DFT results

formula & space group & system & theory & ΔEf [eV] \\
\hline
Sr2CaWN4 & Pmn21, No. 31 & Ca_W×, 32-atom cell, chemical potentials of the pure elements & r²SCAN & 8.4 \\